compound; space group; system; functional; result
monoclinic In2GaAl3N6; Cm; uniaxial [010] strain of +1.6%, laterally clamped; PBEsol; "nearest-neighbor distance averaged over all atoms 1.949 angstrom; d_min(In–first shell) 2.093 angstrom; maximum first-shell bond length around indium 2.180 angstrom"
orthorhombic ScZrTaV; Pmm2; -; PBE; "near-Fermi-level density of states (DOS, window half-width ≈ 0.2 eV) 1.079 states/eV per atom; ⟨v_F⟩ 3.015 10⁵ m/s"